HSE06-D3(BJ)//r²SCAN+rVV10 gives tricarbonyl(1,3-cyclohexadiene)ruthenium adsorbed on Si(100)-2×1:H, with a single H on every dimer atom (supercell area of 1.18 nm²) (remark: not checked against measurements) a molecular adsorption energy (negative if bound) of -0.60 eV.
r²SCAN+rVV10 predicts that the TiN/o-Hf0.5Zr0.5O2/TiN stack in short circuit ((001)-oriented Pca2_1 film, Ti-terminated (111) electrodes) (8 cation planes thick, ordered alloy, rock-salt TiN strained to fit the film, abrupt single-domain model, polarization counted from cubic fluorite, with 1/6 O added for each outermost cation at its top interface, polarized away from the top interface, planes counted from the interface that the polarization points away from) (remark: not checked against measurements; the film became distorted at an interface) has a g(EF) for cation layer 1 of 0.21 per eV per cation, a g(EF) for cation layer 2 of 0.012 per eV per cation, a g(EF) for cation layer 3 of 0.0019 per eV per cation, a g(EF) for cation layer 4 of 0.00039 per eV per cation, a g(EF) for cation layer 5 of 0.0015 per eV per cation and a g(EF) for cation layer 6 of 0.018 per eV per cation.
PBEsol predicts that rutile-structured TiO2 with Ti-site Sn substitution (1 in 8 f.u.) (monodomain P1 film, (101) orientation, epitaxially clamped to MoO2, axes of the rutile aristotype, constant-strain response at 0 K) (remark: the same calculation in r2SCAN+rVV10 missed its lab check; for one orientation of the dopants; the cell is polar, so this may be a frozen ferroelectric's response; undoped rutile TiO2 comes out much too soft) has an average static dielectric constant of 97.6, a static k value in the film thickness direction of 126, a static dielectric tensor component εaa of 74.3, a static dielectric constant along b of 81.7 and a static dielectric constant along c of 137.
rev-vdW-DF2 predicts that bond scission in SiBr2CH3* yielding SiBrCH3* + Br* on Si-terminated TiSi(210) (axes chosen so that b < c < a) (remark: this method missed its lab check) has a barrier height from the adsorbed reactant to the transition state of 0.08 eV.
transition-state theory on ωB97M-V//r²SCAN+rVV10 gives the reaction O-H* + Ru(tmm)(CO)3 → O-Ru(CO)3(tmm·H)* (Ru(tmm)(CO)3 = tricarbonyl(trimethylenemethane)ruthenium) at a full inhibitor layer of tris(dimethylamino)(methyl)silane (bound by SiMe(NMe2)3 + H* → SiC5H15N2* + C2H7N; 1.4 per nm²) on amorphous SiO2 with 4.1 OH per nm² (1.45 nm² cell, gas at 10 Pa) (remark: not checked against measurements; from a constrained structure, not a true saddle; one patch of a glass that a learned potential made; the product can fall back, so it assumes a further step that takes 1 s; the slab has a lower form; with estimated vibrations) a lg(r_net / s⁻¹) per site, competing pathways excluded, T = 150 °C of -12.7, a lg(r_net / s⁻¹) per site, competing pathways excluded, T = 250 °C of -11.3 and a lg(r_net / s⁻¹) per site, competing pathways excluded, T = 350 °C of -11.7.
r2SCAN predicts that the Au interstitial in baddeleyite-type HfO2 (total spin moment of 0 μB in the +3 charge state and 1 μB in the +2 charge state) (remark: one charge is never the lowest (negative U); such barriers missed their lab check, and real ones can be far lower) has an Eb (Marcus), electron capture, q = +3 of 0.75 eV.
HISS predicts that an interstitial O2 molecule in amorphous In-Ga-Zn oxide (In:Ga:Zn = 1:3:2) (mean over near-void sites) (remark: a learned potential made the glass; not checked against measurements, and a related check on crystals missed) has a transition level ε(0/-2) measured down from the CBM of 1.15 eV, a transition level ε(0/-1) measured down from the CBM of 1.25 eV and a transition level ε(-1/-2) measured down from the CBM of 1.05 eV.
DLPNO-CCSD(T)/CBS//B3LYP-D4 plus ωB97M-V/SMD solvation gives the aqueous cleavage of the Si-O bond of SiF2-O in the ring SiF2O(SiH2O) (a cluster model of strained SiO2) by acid hydrolysis with H3O⁺ (microsolvated by 3 extra waters, 1 mol/L etchant, associative route) (remark: this method missed its lab check; the change with temperature is unreliable; rough, as its top isn't a saddle; probably too high, as the hydronium must stay beside the bond) a common logarithm of the transition-state theory (TST) rate per bond per second in 1 molar etchant at 80 °C of 5.8 and a common logarithm of the transition-state theory (TST) rate per bond per second in 1 molar etchant at 160 °C of 5.5.
r²SCAN on HSE06 geometries predicts that a Si vacancy defect complexed with C-site O in 3C-SiC (3C polytype, charge 0, spin 1, about C3v symmetry, nucleus: C with 3 Si at 1.83 Å, with the most spin, mean of 3 alike) (remark: in a test radical the isotropic part was over 25% off the all-electron value) has an isotropic ¹³C hyperfine coupling constant of 84.5 MHz and a dipolar ¹³C hyperfine coupling constant T (A∥ = a_iso + 2T) of 23.8 MHz.
r2SCAN predicts that a Zn atom (bonded to 4 O; 3.41 Å from the defect) at interstitial H (charge -1; as a hydroxyl; nearest metals Zn at 2.4 Å, Zn at 2.4 Å, Zn at 2.6 Å, Zn at 2.6 Å and Zn at 3.3 Å) in a-Ga-Zn-O (cation ratio Ga:Zn = 1:5) (remark: not checked against measurements; a learned potential made the glass; it may ionize in a larger cell; metals trap two of the electrons, and in HSE06 such forms are almost never as stable as charge +1; includes a lasting rearrangement of the glass; without the cell's charged background, about 0.2 eV higher per unit of positive charge; with the core hole its sign may differ) has an initial-state Zn 1s core-level binding energy shift relative to the Zn average in the defect-free film of -0.12 eV and a Zn 1s binding energy shift in the initial-state approximation, relative to the same atom without the defect of -0.07 eV.
PBEsol ΔSCF on r²SCAN+rVV10 geometries predicts that a Zn atom (bonded to 2 C, and to O and Zn of the surface) of intact adsorbed ZnMe2 on bare amorphous InGaZnO4 substrate (θ = 0.86 nm⁻²) (remark: its lab check passed, but had no case like this; one small patch, and a learned potential made the glass; at best metastable, as a reacted form is lower) has a Zn 2p3/2 binding energy shift relative to the substrate peak of 0.92 eV.
HSE06-D3(BJ)//r²SCAN+rVV10 predicts that the reaction aniline → NHPh* + H* (by N-H scission) on hydroxylated w-ZnO(0001) with 5.6 bridging OH nm⁻² (supercell area of 1.08 nm²) (remark: not checked against measurements; the polar slab has an unscreened field) has an energy of the adsorbed products relative to the separated reactants of -1.37 eV.